Calculated properties

formula, case, method, remark, "residual outward E_trans of escaped F3Si (est., E_recoil = 5.379 eV) [eV]", "residual outward E_trans of escaped F3Si (est., E_recoil = 6.317 eV) [eV]", "residual outward E_trans of escaped F3Si (est., E_recoil = 7.826 eV) [eV]", "residual outward E_trans of escaped F3Si (est., E_recoil = 8.71 eV) [eV]", "outward kinetic energy of the emitted fluorine atom far from the surface, estimated for a recoil of 9.694 eV [eV]"
"Si0.5Ge0.5(100)-(2×1):H, one H per dimer atom, with an F areal density of 4.9 nm⁻² replacing H", "recoil ejection of F from the surface, kick along the outward normal to the F atom, which has 1 F-Si bond to the surface and is outermost, 1.22 nm² cell at 0 K", r2SCAN molecular dynamics, not checked against measurements, 0.16, 0.47, 0.82, 0.99, 0.47